Calculated properties

## N(CH3)2-precovered (3.9 nm⁻²), Si-terminated TaSi2(10-12) with adsorbed Si3H8, surface cell area 1.53 nm²
r2SCAN+rVV10//rev-vdW-DF2 results
remark: the same calculation in rev-vdW-DF2 missed its lab check on clean surfaces; an adsorbed state may be short-lived; it may split as it lands; it binds differently on the clean surface
coverage-induced change in adsorption energy from the clean surface (positive if weaker): 0.78 eV

## adsorbed Si2Cl6 on Si-terminated Mo3Si(110) carrying 14.8 pre-adsorbed F per nm², surface cell area 1.35 nm²
rev-vdW-DF2 results
remark: this method missed its lab check on clean surfaces; the surface itself rearranges; the layer rearranges into a lower form than its reference; may include a further rebuilding of the surface; it binds differently on the clean surface
coverage-induced change in adsorption energy from the clean surface (positive if weaker): 0.25 eV

## N2H4 adsorbed on Mo(110) already carrying 2.9 (CH3)3CN adsorbates per square nanometre, surface cell area 1.75 nm²
optB88-vdW//rev-vdW-DF2 results
remark: the same calculation in rev-vdW-DF2 missed its lab check on clean surfaces; the clean surface's cell may differ in width
coverage-induced change in adsorption energy from the clean surface (positive if weaker): 0.55 eV

## SiH2I2 adsorbed on the W-precovered (18.5 nm⁻²), Si-terminated (112) surface of tetragonal WSi2, surface cell area 1.24 nm²
rev-vdW-DF2 results
remark: this method missed its lab check on clean surfaces; an adsorbed state may be short-lived; it may split as it lands; the layer is metastable; it binds differently on the clean surface
coverage-induced change in adsorption energy from the clean surface (positive if weaker): -1.45 eV

## Ni(CH2CHCH2)Cp adsorbed on Ni-terminated δ-Ni2Si(100) (axes b < a < c) precovered with 1.9 CH2CHCH2 per nm², surface cell area 1.05 nm²
optB88-vdW//rev-vdW-DF2 results
remark: the same calculation in rev-vdW-DF2 missed its lab check on clean surfaces; it binds differently on the clean surface
coverage-induced change in adsorption energy from the clean surface (positive if weaker): 1.14 eV

## CH3OH adsorbed on Ir(211) precovered with 1.6 (EtCp) per nm², 1.82 nm² cell
rev-vdW-DF2 results
remark: this method missed its lab check on clean surfaces; the clean surface's cell may differ in width
coverage-induced change in adsorption energy from the clean surface (positive if weaker): 0.15 eV

## CH3O on the Ru(10-15) surface at a p-cymene precoverage of 0.6 molecules nm⁻², 1.69 nm² cell, cymene: p-cymene
optB88-vdW//rev-vdW-DF2 results
remark: the same calculation in rev-vdW-DF2 missed its lab check on clean surfaces; the search may have missed a lower arrangement of the layer; the clean surface's cell may differ in width
coverage-induced change in adsorption energy from the clean surface (positive if weaker): -0.04 eV

## TiBr4 adsorbed on Al-terminated γ-TiAl(110) precovered with 8.8 CH3 per nm², 1.37 nm² cell
rev-vdW-DF2 results
remark: this method missed its lab check on clean surfaces; the surface itself rearranges; the layer rearranges into a lower form than its reference; the search may have missed a lower arrangement of the layer; may include a further rebuilding of the surface; the layer is metastable; it binds differently on the clean surface
coverage-induced change in adsorption energy from the clean surface (positive if weaker): 1.75 eV

## N2H4 adsorbed on Rh(111) precovered with 1.9 (Cp) per nm², 1.57 nm² cell
r2SCAN+rVV10//rev-vdW-DF2 results
remark: the same calculation in rev-vdW-DF2 missed its lab check on clean surfaces; the slab's lower magnetic state isn't used; the clean surface's cell may differ in width
coverage-induced change in adsorption energy from the clean surface (positive if weaker): 0.40 eV

## Ni(dmap)2 adsorbed on Ni/Si-terminated NiSi(111) precovered with 3.9 CH3 per nm², 1.54 nm² cell, dmap: 1-dimethylamino-2-propoxide
rev-vdW-DF2 results
remark: this method missed its lab check on clean surfaces; a bond is so stretched that an adsorbate may be little more than its pieces; an adsorbed state may be short-lived
coverage-induced change in adsorption energy from the clean surface (positive if weaker): 2.07 eV

## Co(CO)3(NO) on Co/Si-terminated CoSi(100) with 4.3 preadsorbed I atoms/nm², surface cell area 1.17 nm²
RPBE//rev-vdW-DF2 results
remark: the same calculation in rev-vdW-DF2 missed its lab check on clean surfaces; the surface itself rearranges; an adsorbed state may be short-lived; a pose with a barely broken bond is lower; it may split as it lands
coverage-induced change in adsorption energy from the clean surface (positive if weaker): 1.16 eV

## Ru(acac)2 adsorbed on Al-terminated RuAl(100) precovered with 13.6 O per nm², 1.61 nm² cell, acac: acetylacetonate
r2SCAN+rVV10//rev-vdW-DF2 results
remark: the same calculation in rev-vdW-DF2 missed its lab check on clean surfaces; the surface itself rearranges; the layer rearranges into a lower form than its reference; an adsorbed state may be short-lived; the layer has a lower arrangement that the search missed; the search may have missed a lower arrangement of the layer; may include a further rebuilding of the surface; the clean surface was searched harder than the layer
coverage-induced change in adsorption energy from the clean surface (positive if weaker): 3.51 eV

## SiH2Cl adsorbed at 1.3 iPr-amd nm⁻² precoverage on the Si-terminated CoSi2(111) surface, 1.49 nm² cell, iPr-amd: N,N'-diisopropylacetamidinate
rev-vdW-DF2 results
remark: this method missed its lab check on clean surfaces; the clean surface's cell may differ in width
coverage-induced change in adsorption energy from the clean surface (positive if weaker): 0.00 eV

## AlH(CH3) adsorbed on Al-terminated θ-CuAl2(001) precovered with 2.2 Me-amd per nm², 1.83 nm² cell, Me-amd: N,N'-dimethylacetamidinate
RPBE//rev-vdW-DF2 results
remark: the same calculation in rev-vdW-DF2 missed its lab check on clean surfaces; the layer has a lower arrangement that the search missed; the clean surface's cell may differ in width
coverage-induced change in adsorption energy from the clean surface (positive if weaker): 0.22 eV

## SiH2Cl2* on Si-terminated C54-TiSi2(111) with 10.3 preadsorbed CH3* per nm², surface cell area 1.36 nm²
r2SCAN+rVV10//rev-vdW-DF2 results
remark: the same calculation in rev-vdW-DF2 missed its lab check on clean surfaces; the surface itself rearranges; the layer rearranges into a lower form than its reference; an adsorbed state may be short-lived; the layer has a lower arrangement that the search missed; may include a further rebuilding of the surface; it binds differently on the clean surface
coverage-induced change in adsorption energy from the clean surface (positive if weaker): 0.18 eV

## SiH3SiHSiH3 adsorbed on Si-terminated tetragonal MoSi2(112) precovered with 3.6 (Cp) per nm², surface cell area 1.65 nm²
rev-vdW-DF2 results
remark: this method missed its lab check on clean surfaces; the layer rearranges into a higher form than its reference, and a lower one may exist; the search may have missed a lower arrangement of the layer; the clean surface's cell may differ in width
coverage-induced change in adsorption energy from the clean surface (positive if weaker): 1.35 eV

## CH3-precovered (7.2 nm⁻²), Al-terminated Al3Ta(110) with adsorbed TaBr5, surface cell area 1.4 nm²
rev-vdW-DF2 results
remark: this method missed its lab check on clean surfaces; an adsorbed state may be short-lived; the layer has a lower arrangement that the search missed; it binds differently on the clean surface
coverage-induced change in adsorption energy from the clean surface (positive if weaker): 1.88 eV

## AlH(CH3) adsorbed on Al/Ni-terminated NiAl(110) precovered with 1.2 iPr-dad per nm², 1.64 nm² cell, iPr-dad: 1,4-diisopropyl-1,4-diazabutadiene
RPBE//rev-vdW-DF2 results
remark: the same calculation in rev-vdW-DF2 missed its lab check on clean surfaces; the clean surface's cell may differ in width
coverage-induced change in adsorption energy from the clean surface (positive if weaker): 0.34 eV

## H2 adsorbed on Si-terminated PtSi(011) (axes b < a < c) precovered with 5.1 CH3 per nm², surface cell area 1.58 nm²
RPBE//rev-vdW-DF2 results
remark: the same calculation in rev-vdW-DF2 missed its lab check on clean surfaces; an adsorbed state may be short-lived
coverage-induced change in adsorption energy from the clean surface (positive if weaker): 0.01 eV